the MgGaAs(1 0 0) surface (No. 5) (film thickness 14.8 Å) was studied in r²SCAN, where its surface energy equals 0.55 J/m2.
Within SCAN+rVV10, the Ag$_2$CuAl$_2$(0 1 0) surface (No. 44) (film thickness 3.8 Å) (remark: doubtful: it includes the strain energy of another functional's geometry) is found to have a surface energy of 1.47 J/m2.
The (0 0 1) face of ZnO (zinc oxide) (No. 62) (film thickness 13.0 Å) was studied in r²SCAN, where its surface energy equals 0.69 J/m2.
the PtAuAg$_2$(0 1 0) surface (No. 12) (film thickness 7.1 Å) was studied in EAM (force field), where its surface energy equals 1.41 J/m2.
The (001) surface of Pb5SSe2Te2 (Immm) (11.0 Å film) was studied in PET-OMat-S (machine-learned potential), where its surface energy equals 0.48 J/m2.
Within LDA, the IrRh$_8$(0 0 1) surface (No. 139) (film thickness 7.6 Å) (remark: doubtful: it includes the strain energy of another functional's geometry) is found to have a surface energy of 3.29 J/m2.
the Co$_5$Ga$_4$Al(1 1 0) surface (No. 123) (film thickness 8.0 Å) was studied in r²SCAN (remark: doubtful: it includes the strain energy of another functional's geometry), where its surface energy equals 1.81 J/m2.
the Nb$_2$Pd(1 0 0) surface (No. 69) (film thickness 9.0 Å) was studied in HISS+SOC (remark: doubtful: it includes the strain energy of another functional's geometry), where its surface energy equals 2.51 J/m2.